Simulation summary

Calculations on 1T-PtSe2 (P-3m1) with DFT-PBEsol yield a density of states within about 0.2 eV of the Fermi level of 0.249 states/eV per atom and a mean Fermi velocity of 4.821 10⁵ m/s.
Calculations on the (0 0 1) surface of GdSb (gadolinium monoantimonide) (#225) (film thickness 12.2 Å) with DFT (LDA) (remark: doubtful) yield a density of states within about 0.2 eV of the Fermi level of 0.198 states/eV per atom and a spin polarisation near the Fermi level of -13.90 %.
With DFT-PBE, we obtain for Al1 As3 B1 In1 (P3m1) a density of states within about 0.2 eV of the Fermi level of 0.056 states/eV per atom, a shear modulus (Hill average) of 35.25 GPa, a Young's modulus (Hill average) of 89.99 GPa, an elastic constant C11 of 104.4 GPa, an elastic constant C12 of 43.10 GPa and an elastic constant C13 of 37.83 GPa.
With DFT (LDA), we obtain for LaNiAlSb (#31) a density of states within about 0.2 eV of the Fermi level of 0.737 states/eV per atom.